Simulation summary

[PBE0] monoclinic HfO2 (space group P21/c), S on O's site next to a vacancy of Hf (remark: S_O–v_Hf(0) can rearrange into a lower defect; S_O–v_Hf can rearrange into a lower defect; the host may rearrange around v_Hf(0)): association energy (S_{O}^{0} + V_{Hf}^{0} ⇌ (S_{O}-V_{Hf})^{0}, positive means attraction) = 7.25 eV
[HSE06] alpha-quartz SiO2, C replacing O next to Ga replacing Si (remark: C_O–Ga_Si(-3) may not be converged; C_O–Ga_Si can rearrange into a lower defect): association energy (n-type limit, EF = Ec, positive means attraction) = -1.43 eV
[HSE06] monoclinic ZrO2 (space group P21/c), Al on Zr's site next to Hf on Zr's site (remark: the host may rearrange around Al_Zr–Hf_Zr(+1); the host may rearrange around Al_Zr(+1)): association energy (Al_{Zr}^{+} + Hf_{Zr}^{0} ⇌ (Al_{Zr}-Hf_{Zr})^{+}, positive means attraction) = 0.01 eV
[HSE06] HfZrO4 (space group Pc), Al on Zr's site next to Mg on Hf's site, an ordered alloy (remark: Al_Zr–Mg_Hf can rearrange into a lower defect): association energy (Al_{Zr}^{-} + Mg_{Hf}^{2-} ⇌ (Al_{Zr}-Mg_{Hf})^{3-}, positive means attraction) = -0.08 eV